DFT results

Task: estimate the PBE+U result for rhombohedral Mn3 O8 V3 in R-3m, #166.
Answer: magnetic moment 1.43 μB/atom

Task: estimate the PBEsol result for MnNbAs2 in P-3m1 (+2% biaxial strain in the (0001) plane, other dimensions held).
Answer: magnetic moment 0.58 μB/atom

Q: What does LDA give for trigonal S4 Sn1 V1 in P-3m1, #164 (-2% uniaxial strain along [1-100])?
A: The magnetic moment is 0.16 μB/atom.

Task: estimate the PBE+U result for Li12Mn4SO11 in Amm2 (remark: not the ground state).
Answer: magnetic moment 0.57 μB/atom

Task: estimate the LDA result for hexagonal Mo1 S2 Se2 V1 in P-6m2, #187 (+1.5% biaxial strain in the (0001) plane).
Answer: magnetic moment 0.02 μB/atom

Task: estimate the PBE result for rhombohedral Co1 Mg4 Pt4 Sn6 in R3m, #160.
Answer: magnetic moment 0.00 μB/atom

Task: estimate the PBE+D3(BJ) result for trigonal Mo1 S1 Se3 V1 in P3m1, #156 (at 2 GPa).
Answer: magnetic moment 0.14 μB/atom

Task: estimate the PBE result for orthorhombic Co2 O3 Sr1 in Cmmm, #65 (+1.6% biaxial strain in the (010) plane).
Answer: magnetic moment 0.57 μB/atom

Q: What does PBE give for cubic Mo3 Ni1 in Pm-3m, #221 (on the lattice of Fe3Ni)?
A: The magnetic moment is 0.00 μB/atom.

Q: What does PBEsol give for Mn2SeTe in R3m (remark: not the ground state)?
A: The magnetic moment is 2.45 μB/atom.

Q: What does PBEsol give for MgGeFe4O8 in F-43m (spins alternating (001) planes)?
A: The magnetic moment is 0.00 μB/atom.

Q: What does PBE give for cubic Au1 Co1 Cu1 In1 in F-43m, #216 (-1.2% biaxial strain in the (110) plane)?
A: The magnetic moment is 0.13 μB/atom.

Task: estimate the LDA result for rhombohedral Fe1 In1 O3 in R3c, #161 (spins ferromagnetic) (remark: doubtful).
Answer: magnetic moment 0.20 μB/atom

Q: What does r²SCAN give for KNa2NiO3 in Cmcm?
A: The magnetic moment is 0.00 μB/atom.

Task: estimate the TPSS result for monoclinic O8 Ti1 V2 W1 in P2/m, #10 (at 8 GPa).
Answer: magnetic moment 0.28 μB/atom

Task: estimate the PBE+U result for MgCuFeF6 in P321.
Answer: magnetic moment 0.56 μB/atom